Computed values

Crystal & Symmetry & Case & Theory & ε(0) \\
\hline
cadmium zinc sulfide CdZnS$_{2}$ & P3m1, no. 156 & ε_[0001] = -1%, uniaxial & PBEsol & 9 \\